Simulation summary

According to r²SCAN+rVV10, PdSiSe (P2_13) has a formation energy per atom of -0.43 eV per atom.
According to r2SCAN meta-GGA, silver bismuth disulfide (Pnma) has a formation energy per atom of -0.30 eV per atom. Measurements on AgBiS2 (phase not stated) find a formation enthalpy of -118.6 kJ/mol, or -0.3073 eV/atom (298 K, EMF).